Simulation summary

Compound, Symmetry, Method, Result
Cs₃Ca₂PaS₆, C2/m, r2SCAN with spin–orbit coupling, valence-band spin splitting 0.00 meV; valence-band spin-splitting constant 0.00 eV Å; conduction band spin-splitting energy 0.00 meV; spin-splitting parameter α of the conduction band 0.00 eV Å
Nb₂NiRh, P4/mmm, r2SCAN, "absorption cross section per particle volume (C_abs/V) for a small sphere immersed in water, 400 to 700 nm 12 μm²/μm³; absorption cross section per particle volume (C_abs/V) for a small sphere immersed in water, 700 to 1350 nm 3.6 μm²/μm³"